## nickel nitrate in P-1, (01-1) facet
r²SCAN+U+rVV10 results
ionization potential: 7.43 eV

## Hf5Si3N in P63/mcm, (10-11) facet
PBEsol results
surface energy: 2.31 J/m²